Calculated properties

formula  symmetry  system  method  third-order anharmonic force in classically sampled thermal configurations as a percent of the harmonic force  % of heat-carrying phonon scattering from 4ph processes  tunnelling contribution as a percentage of thermal conductivity
ZnMnO5P  C2/c  temp. 300 K  r2SCAN+U  14  23  26